antipolar Pbca phase of HfO2 with 18.8% Sn substitution on the cation sublattice, 0 GPa, Hf26Sn6O64 quasirandom supercell, single configuration / r2SCAN+rVV10 / CN_eff(Sn) 6.8 / mean bond distance of Sn to its bonded neighbours 2.129 Å / CN_eff(Hf) 6.9 / mean bond distance of Hf to its bonded neighbours 2.134 Å / CN_eff(O) 3.5 / mean bond distance of O to its bonded neighbours 2.131 Å